DFT results

1. single W adatom on Cu(111) with 0.25 ML Al substituted into the top layer: r2SCAN+rVV10 (remark: functionals disagree on its spin; the added element's arrangement is assumed) d_TS(ad–Cu), shortest, lowest-barrier hop 2.39 angstrom, height above the topmost atom of the clean surface at the saddle point of the lowest-barrier hop 1.83 angstrom, Bader partial charge at the lowest-barrier hop's transition state -0.17 e, unsigned Hirshfeld spin moment of the adatom in the transition state for the easiest hop 3.47 μ_B